| Compound | Symmetry | System | Method | Remark | Result | measured |
|---|---|---|---|---|---|---|
| stannic sulfide | Fd-3m | - | r2SCAN+D3(BJ) | - | formation energy from the elements -0.6 eV per atom | SnS2 (trigonal, P-3m1): formation enthalpy = -168 kJ/mol |
| Ca2AgSn | P4/mmm | - | DFT (r2SCAN) | - | formation energy from the elements -0.5 eV per atom | - |
| Hf2GaN | P6_3/mmc | - | DFT-LDA | doubtful: it includes the strain energy of another functional's geometry | formation energy from the elements -1.3 eV per atom | - |
| ZnLa2 | Cmcm | - | DFT (r2SCAN) | - | frequency of the lowest Γ-point optical mode (negative values denote imaginary frequencies) 23.78 cm^-1 | - |
| KAuS2 | P4/mbm | - | TASK | - | directionally averaged hole effective mass (harmonic mean) 2.116 m₀ | - |
| RbLiZnTe2 | P3m1 | - | DFT (PBEsol) | - | C13 13.43 GPa; C33 47.58 GPa; C44 15.08 GPa; ν (Hill average) 0.262; longitudinal sound speed in the polycrystalline material 3.139 km/s; transverse elastic wave velocity in the polycrystal 1.784 km/s | - |
| VCoSi | F-43m | - | DFT (PBEsol) | - | formation energy from the elements -0.6 eV per atom | - |
| LaZnPO | R-3m | uniaxial ε_[11-20] = -4.5%, ε⊥ = 0 | r2SCAN+D3(BJ) | - | theoretical VBM–CBM gap 1.3 eV | unstrained LaZnPO (P4/nmm): band gap = 1.5 eV (approximate) |
| LiSr2NS | P4/mmm | - | HSE06+BSE | - | median optical transition energy E_med 4.568 eV | - |
| InAl7N5AsP2 | Pm | ε_[010] = +2%, uniaxial | SOGGA11 | without LO-TO splitting | highest optical phonon frequency at Γ 722 cm^-1 | - |
| W2RuAl | Cmmm | - | DFT (r2SCAN) | - | DOS within ~0.2 eV of EF 0.770 states/eV per atom; direction-averaged ωp 6.125 eV; ρ0λ averaged over transport directions 7.432 10⁻¹⁶ Ω m² | - |
| ZrMn2O6 | P-31m | 10 GPa | DFT (r2SCAN) | not the ground state | frequency of the lowest Γ-point optical mode (negative values denote imaginary frequencies) 207.8 cm^-1 | - |
| AgAlS2 | P3m1 | -0.75% biaxial strain in the (11-20) plane | PET-OMAD-S (machine-learned potential) | - | strain energy 1.118 meV atom⁻¹; mean in-plane stress (negative in compression) -1.302 GPa | - |
| SrZnGa | Imm2 | - | DFT (PBEsol) | - | formation energy from the elements -0.4 eV per atom | - |
| Fr2PdPtO4 | Amm2 | - | BEEF-vdW | doubtful: it includes the strain energy of another functional's geometry | ΔE_mix vs. Cmcm FrPtO2 and Cmcm FrPdO2 -3.917 meV atom⁻¹ | - |
| CsKAg2O4 | C2 | ε_biax = -2% in the (001) plane | DFT (r2SCAN) | - | longest Ag–neighbour distance in the first coordination sphere 2.016 Å; perpendicular strain ε⊥ along the (001) normal 0.640 % | - |
| rutile tin(IV) oxide | - | [100]–[001] shear strain: +1.5% | r2SCAN+rVV10 | - | strain energy 0.856 meV atom⁻¹; shear stress 1.524 GPa | - |
| Mg2NiAg | Fm-3m | - | EAM (force field) | without LO-TO splitting | highest optical phonon frequency at Γ 263 cm^-1 | - |
| RbLiF2 | Cmcm | - | hybrid DFT (HSE06) | - | electron effective mass m* 0.55 m₀ | - |
| Ti2InS | R3m | - | BEEF-vdW | - | DOS within ~0.2 eV of EF 0.854 states/eV per atom; mean carrier speed at the Fermi energy 2.426 10⁵ m/s | - |
| omega-Nb | P6/mmm | -1.5% uniaxial strain along [1-100] | DFT (r2SCAN) | without LO-TO splitting | highest optical phonon frequency at Γ 203 cm^-1 | - |
| BaAu2GaGe | I-4m2 | ε_biax = -0.75% in the (110) plane | DFT (PBEsol) | without LO-TO splitting | highest optical phonon frequency at Γ 176 cm^-1 | - |
| AuZnAl4 | I4_1/amd | cell parameters taken from NiZnAl4 | DFT (r2SCAN) | - | phonon-limited in-plane resistivity ρab at 300 K 5.927 micro-ohm cm; c-axis electron-phonon resistivity at 300 K 6.706 micro-ohm cm; λe-ph 0.232; mean free path of electrons at 300 K 26.93 nm | - |
| AlAgCu4 | F-43m | - | hybrid DFT (HSE06) | - | formation energy from the elements 0.0 eV per atom | - |